First-principles data

1. α-cristobalite SiO2(101) with 4.9 single silanols per nm², C atom (in C3H7AlO; bonded to H, O and 2 C) of the adsorbed product of the step O-AlMe(OiPr)* + H → O-Al(OiPr)* + CH4 (earlier: AlMe2(OiPr) monomer binds at O-H and loses Me as CH4), coverage 0.61 per nm²: r2SCAN ΔSCF on r2SCAN+rVV10 geometries (remark: not checked against measurements; the product may have lower forms) carbon 1s core-electron binding energy shift (ΔCEBE) relative to C bonded to H, O and 2 C in gaseous (CH3)2AlOCH(CH3)2 -0.14 eV, initial-state part of the C 1s shift (relative to C bonded to H, O and 2 C in gaseous AlMe2(OiPr)) 0.51 eV, final-state (screening) part of the C 1s shift (relative to C bonded to H, O and 2 C in gaseous AlMe2(OiPr)) -0.65 eV
2. (0001) face of ruthenium with 25% of its hcp hollows filled by oxygen in a 2×2 superstructure, C atom (bonded to 2 H, C and S) of intact adsorbed EtSH, adsorbate coverage of 0.99 per nm²: r2SCAN ΔSCF on r2SCAN+rVV10 geometries (remark: not checked against measurements) core-level C 1s binding-energy shift (relative to C bonded to 2 H, C and S in gaseous EtSH, after adding the adsorbate-free surface's work function) -1.43 eV, initial-state part of the C 1s shift (relative to C bonded to 2 H, C and S in gaseous EtSH, after adding the adsorbate-free surface's work function) 1.06 eV, final-state (screening) part of the C 1s shift (relative to C bonded to 2 H, C and S in gaseous EtSH, after adding the adsorbate-free surface's work function) -2.49 eV